Computed values

At the r2SCAN level, an ordered alloy with boron at a site fraction x = 1/16 on the germanium sublattice of germanium (Fd-3m, no. 227) (neutral Ge₁₅B supercell, space group F-43m, (111)[11-2] shear, all other stress components relaxed) shows a Ge–Ge distance for the most elongated Ge–Ge neighbor pair under 17.5% shear strain of 2.559 angstrom, a Ge–Ge distance for the most elongated Ge–Ge neighbor pair under 21% shear strain of 2.580 angstrom, a Ge–Ge distance for the most elongated Ge–Ge neighbor pair under 24.5% shear strain of 2.606 angstrom, a Ge–Ge distance for the most elongated Ge–Ge neighbor pair under 26% shear strain of 2.619 angstrom, a Ge–Ge distance for the most elongated Ge–Ge neighbor pair under 28% shear strain of 2.637 angstrom and a Ge–Ge distance for the most elongated Ge–Ge neighbor pair under 31.5% shear strain of 2.673 angstrom.